Simulation summary

With r²SCAN with HSE06 band edges, we obtain for tetragonal YNbO4 (space group I41/a) (remark: only lower bounds) a n type limit below conduction band of 0.60 eV.
With r²SCAN with HSE06 band edges, we obtain for tetragonal NbLaO4 a n type limit below conduction band of 0.77 eV.
Calculations on orthorhombic La2BaO4 (space group #62) with r²SCAN with HSE06 band edges yield a n type limit below conduction band of 0.23 eV.
With r²SCAN with HSE06 band edges, we obtain for fergusonite LuNbO4 (space group C2/c) (remark: only lower bounds) a n type limit below conduction band of 0.37 eV.